compound & case & theory & shortest bond from adsorbate Ir to surface Ir [Å] & shortest bond from adsorbate C to surface Ir [Å] & shortest bond from adsorbate H to surface Ir [Å] & shortest bond from adsorbate O to surface Ir [Å] & longest Ir-C bond length within the adsorbate [Å] & C-H bond length within the adsorbate [Å] \\
\hline
Ir(C2H4)2(acac) adsorbed on Ir(211) & acac: acetylacetonate & rev-vdW-DF2 & 2.69 & 2.21 & 1.77 & 2.07 & 2.16 & 1.23 \\